Calculated properties

Compound	Symmetry	Case	Theory	Surface energy per unit area [J m⁻²]
MoGeAs	C2/m	(20-1) surface plane	DFT (r2SCAN)	1.2